[HSE06 on r2SCAN geometries] amorphous Ga2O3, Ga atom (bonded to 4 O at 1.80 to 1.86 Å), defect-free, quenched sample 2 (remark: such values missed their lab check; a learned potential made the glass): C_Q(⁷¹Ga) = 11.6 MHz
[LAK on r2SCAN geometries] In-Ga-Zn oxide (amorphous, 1:2:1 metal atomic ratio), Ga atom (bonded to 5 O; 2.99 Å from the defect) at an O vacancy holding two H (charge 0; as two H on metals; the missing O was bonded to 1 Ga and 3 Zn; nearest metals Zn at 1.7 Å, Zn at 1.9 Å, Zn at 1.9 Å, Ga at 2.4 Å and In at 3.5 Å) (remark: such values missed their lab check; a learned potential made the glass; includes a lasting rearrangement of the glass): C_Q(⁷¹Ga) = 14.0 MHz